Crystal  Space group  Case  Theory  Remark  Result  experiment
ordered W0.5Mo0.5S1.5Se0.5  Pmc21  isolated sheet, 3 layers  r²SCAN+D3(BJ)-ATM  -  computed E_gap 0.81 eV  -
Mg3Y3IrPt2  P-62m  -  MACE-MPA-0 (machine-learned potential)  without LO-TO splitting  maximum zone-center phonon frequency (no LO-TO splitting) 284 cm^-1  -
Nb3W2Mo2  R-3m  (10-11) surface, 11.5 Å film  PET-OMAD-S (machine-learned potential)  -  surface energy σ 3.24 J m-2  -
LaCoNi  P-6m2  -  HISS  doubtful: the average over energy may be far from the value at the Fermi level itself, and can even change the other way  density of states within about 0.4 eV of the Fermi energy 0.432 states/eV per atom  -
Y9In3O2  P-3m1  -  hybrid DFT (HSE06)  -  density of states within about 0.4 eV of the Fermi energy 0.705 states/eV per atom  -
MgNiIn  Pnma  -  SevenNet-l3i5 (machine-learned potential)  without LO-TO splitting  maximum zone-center phonon frequency (no LO-TO splitting) 261 cm^-1  -
Mg4Au3As  R-3m  Ag_{Au} center (14-fold site), 1 in 12  SOGGA  -  density of states within about 0.4 eV of the Fermi energy 0.281 states/eV per atom  -
IrSiTe(100)  P21/c  5.8 Å film  HSEsol  -  EA 5.17 eV  -
Nb5In2(100)  C2/m  9.9 Å film  WC  -  work function 3.41 eV  -
Ni2CuAl2(11-20)  R3m  9.3 Å film  HSE03  -  density of states within about 0.2 eV of the Fermi energy 0.382 states/eV per atom  -
BeZnTeSe  Pmc21  -  DFT (PBEsol)  -  computed E_gap 1.52 eV  -
cadmium tin phosphide chalcopyrite  -  Hg_{Cd} center, 1 in 8  DFT (r2SCAN)  -  computed maximum gap around the Fermi energy 0.666 eV; computed gap between the highest occupied and lowest unoccupied levels 0.666 eV  undoped CdSnP2 (I-42d): band gap 1.23 eV (77 K, direct, A transition, photoluminescence)
ZrTi2V6Mn3  Immm  -  MACE-MPA-0 (machine-learned potential)  -  E_form -0.11 eV atom⁻¹  -
Y2ScNiCu2Al3  Amm2  Pd_{Cu} center, 1 in 8  hybrid DFT (HSE06)  -  density of states within about 0.4 eV of the Fermi energy 0.549 states/eV per atom  -
CsKSb3  Fmmm  Rb at the K position, sublattice concentration 1/6  DFT (PBEsol)  -  substitutional energy -0.02 eV  -
RuPt2Ni2Al5  P4mm  (110) surface, 6.4 Å film  PBEsol+DMFT  -  maximum dynamically screened moment of a d shell in the paramagnetic state 0.104 μ_B; largest instantaneous d-shell magnetic moment 1.413 μ_B; QP mass enhancement 1.146  -
CsIF6 (cesium hexafluoroiodate(V))  R-3  (11-20) facet, 12.2 Å film  DFT (r2SCAN)  -  surface energy σ 0.01 J m-2  -
B19 MoRh(100)  -  8.8 Å film  HSE03  -  computed E_gap 0.00 eV  bulk MoRh (phase not stated): band gap 0 eV (a metal, no gap)
RhPtPd2Ga2(110)  Pmc21  10.8 Å film  DFT (PBEsol)  -  surface energy σ 1.96 J m-2  -
K5AuO2Te  P4/mmm  Vac_{K}^{0} center (10-fold site), 36-atom cell  r²SCANh  -  computed gap between the highest occupied and lowest unoccupied levels 0.000 eV; net spin magnetization integrated over the cell 1 μ_B; maximum local spin moment 0.121 μ_B  -
CaZn2Sb2  P-3m1  (10-11) surface, 6.8 Å film  DFT (LDA)  -  valence band maximum below the vacuum level 4.40 eV  -
BaPtZn3(010)  Cmc21  6.0 Å film  DFT (PBEsol)  -  work function 2.86 eV  -
FeBiO4  Cmmm  Vac_{Fe}^{0} center, 24-atom cell, from the pure elements  DFT (r2SCAN)  doubtful  formation energy 7.05 eV  -
La4PdPt3P2As2O4  Fmm2  -  MS-B86bl  -  density of states within about 0.4 eV of the Fermi energy 0.377 states/eV per atom  -
Zr2V3Pt(10-10)  P63/mmc  8.8 Å film  DFT (PBEsol)  -  surface energy σ 2.55 J m-2  -
TaMo  I4/mmm  Ti substituting for Ta (8-fold site), 1 in 16  DFT (PBEsol)  -  density of states within about 0.4 eV of the Fermi energy 0.694 states/eV per atom  -
LuY2Fe9  R-3m  -  SevenNet-0 (machine-learned potential)  -  E_form -0.15 eV atom⁻¹  -
Li2CaI4(110)  C2/m  8.6 Å film  HSE12s  -  valence band maximum below the vacuum level 7.22 eV  -
CrMoAs2  Pmc21  -  HSEsol  -  density of states within about 0.2 eV of the Fermi energy 0.423 states/eV per atom  -
IrB  P-6m2  Cl substituting for B, 1 in 18  hybrid DFT (HSE06)  -  substitutional energy 3.81 eV  -
Pt6Ag3AuCu4  P1  -  PET-OMAD-S (machine-learned potential)  -  volume 14.5 Å³/atom  -
YNiAl3  Pnma  (001) surface, 15.8 Å film  DFT (r2SCAN)  -  surface energy σ 1.80 J m-2  -